Computed values

Formula, Symmetry, System, Theory, Density of states within about 0.2 eV of the Fermi level [states/eV per atom], Mean Fermi velocity [10⁵ m/s], Energy relative to the unstrained cell [meV/atom], "Mean in-plane stress, positive in tension [GPa]"
AlSb, Pmmn, +1.6% biaxial strain parallel to (100), PBE, 0.505, 7.402, 2.646, 0.999